First-principles data

When an Os substitutional on Si (OsSi) in 4H-carborundum [P6_3mc] (4H polytype, charge +1, spin 1/2, on the quasi-cubic site of Si, about Cs symmetry, nucleus: C with 3 Si at 1.90 Å and 1 Os at 1.97 Å, 1.97 Å from the atom with the most spin) is calculated with DD-PBE0 on HSE06 geometries, the carbon-13 contact hyperfine coupling is -8.82 MHz, the dipolar part of the ¹³C hyperfine interaction, (A∥ − A_iso)/2 is 3.46 MHz and the site spin magnetisation (Voronoi-cell integration) is 0.028 electrons.